DFT results

1. hexagonal Ru (P63/mmc), suspended (11-20)-oriented film, 1.76 nm in thickness,, 13 atomic layers, 300 K, current along [0001]: r2SCAN meta-GGA (remark: not checked against measurements; magnetic here, unlike the bulk, perhaps spuriously; functionals differ widely on its moments) ballistic conductance per width (Fermi level shifted by -0.2 eV) 24.9 G₀/nm, ballistic conductance per width (Fermi level shifted by -0.1 eV) 24.5 G₀/nm, ballistic conductance per width (Fermi level shifted by +0.1 eV) 24.6 G₀/nm, ballistic conductance per width (Fermi level shifted by +0.2 eV) 26.5 G₀/nm
2. tricarbonyl(1,3-cyclohexadiene)ruthenium adsorbed on Mo(110), with half a layer of O in threefold hollows (2×1), coverage 0.89 per nm², intact: r2SCAN+rVV10 (remark: not checked against measurements; at best metastable, as a reacted form is lower in r2SCAN+rVV10) adsorption energy (negative if bound) -1.69 eV
3. gaseous Ru(tmm)(CO)3, 10 Pa in 100 Pa of N2, tmm: trimethylenemethane: unimolecular rate theory on PBE0-D3(BJ) (remark: the same calculation in ωB97M-V missed its lab check on main-group rates) log10 of an upper bound on the total one-step unimolecular decomposition rate in s⁻¹ (100 °C) -9.0, log10 of an upper bound on the total one-step unimolecular decomposition rate in s⁻¹ (200 °C) -3.2, log10 of an upper bound on the total one-step unimolecular decomposition rate in s⁻¹ (300 °C) 0.6, log10 of an upper bound on the total one-step unimolecular decomposition rate in s⁻¹ (400 °C) 3.3, temperature at which an upper bound on the total one-step unimolecular decomposition rate reaches 0.01 s⁻¹ 225 °C
4. reaction Al(dmap)Cl2* → AlCl2* + dmap* on Al/Ni-terminated NiAl(110), dmap: 1-dimethylamino-2-propoxide: harmonic transition-state theory on r2SCAN+rVV10//rev-vdW-DF2 (remark: the same calculation in rev-vdW-DF2 missed its lab check on barriers; DFT didn't follow the whole path) log10 of the backward rate constant in s⁻¹ (300 °C, per site at unit coverages) 8.4, log10 of the reaction probability per collision from the gas (300 °C) -0.2
5. amorphous 2:1:1 indium-gallium-zinc oxide, Ga atom (bonded to 4 O; 3.00 Å from the defect) at an O vacancy holding one H (charge -1; as H on metal; the missing O was bonded to 3 In and 1 Ga; nearest metals In at 1.8 Å, In at 2.4 Å, Ga at 2.6 Å, In at 3.5 Å and In at 3.6 Å): r2SCAN meta-GGA (remark: such values missed their lab check; a learned potential made the glass; it may ionize in a larger cell; metals trap two of the electrons, and in HSE06 such forms are almost never as stable as charge +1; includes a lasting rearrangement of the glass) quadrupole coupling C_Q of ⁷¹Ga 25.3 MHz, field-gradient asymmetry η 0.60
6. peroxide defect formed by hole self-trapping (charge state +2) in a-InGaZnO4 (cooling rate 3 K/ps), on atoms within a few Å of an O site at the top of the valence band, originally bonded to Zn at 1.86 Å, In at 2.03 Å, In at 2.10 Å: HISS (remark: a learned potential made the glass; not checked against measurements, and a related check on crystals missed; one site in one model) transition level below conduction band (+2/0) 1.91 eV, transition level above valence band (+2/0) 1.59 eV
7. rock salt-type AlN:Dy (8.33% of cations), stress-free, one quasi-random Al44Dy4N48 cell: HSE06 on r2SCAN+rVV10 geometries (remark: this method missed its lab check; 4f levels left out) calculated band gap (counting any defect levels) 4.00 eV
8. Al(CH3)3 on Al-terminated Al3Ti(110): optB88-vdW//rev-vdW-DF2 (remark: the same calculation in rev-vdW-DF2 missed its lab check on binding energies; some starts fell apart, so it may be short-lived) harmonic free energy of adsorption at 10 Pa (200 °C) 0.51 eV, harmonic free energy of adsorption at 10 Pa (300 °C) 0.79 eV, harmonic free energy of adsorption at 10 Pa (400 °C) 1.06 eV